DFT results

compound & symmetry & method & remark & mixing enthalpy with respect to Cmmm Rb$_4$HCl$_3$ and Cmmm Rb$_4$HI$_3$ [meV/atom] \\
\hline
Rb$_4$HI$_2$Cl & No. 65 & AM05 & doubtful: it includes the strain energy of another functional's geometry & 30.97 \\